Computed values

Q: What does DD-RSH-CAM give for C6H4S4 in No. 14 (external pressure of 3 GPa)?
A: The computed direct band gap is 2.475 eV.